Computed values

At the DFT (r2SCAN) level, indium metal (I4/mmm) (body-centred tetragonal structure, in shear on (011) along [1-11], other stresses relaxed) (remark: in r2SCAN the structure is unstable, or nearly so, even before it's strained) shows a length of the most stretched In–In bond at 0% shear strain of 3.401 angstrom, a length of the most stretched In–In bond at 1.4% shear strain of 3.426 angstrom, a length of the most stretched In–In bond at 3.5% shear strain of 3.470 angstrom, a length of the most stretched In–In bond at 5.2% shear strain of 3.509 angstrom, a length of the most stretched In–In bond at 6.1% shear strain of 3.530 angstrom and a length of the most stretched In–In bond at 7% shear strain of 3.550 angstrom.